Calculated properties

According to HISS, the (001) surface of ScCrO3 (scandium chromium oxide) (Pnma, orthorhombic) (10.0-Å-thick slab) (remark: not the ground state) has an electron affinity of 2.31 eV.
According to mBEEF, the (100) surface of Fe-Zn-Al compound Fe2ZnAl (I-4m2, tetragonal) (7.2-Å-thick slab) has a work function of 4.51 eV.